Computed values

hybrid DFT (HSE06) predicts that ZnIn2SnO6 [R3] has a HSE06 maximum zone-center phonon frequency without the non-analytical term correction of 648 cm⁻¹, a HSE06 IIR of the most intense line of 2419 km/mol per formula unit, a ΣI_IR/V (all modes, HSE06) of 56.39 km/mol per Å³, a relative contribution of the most intense peak to the total infrared intensity at the HSE06 level of 36 % and a position of the strongest IR peak (HSE06) of 442 cm⁻¹.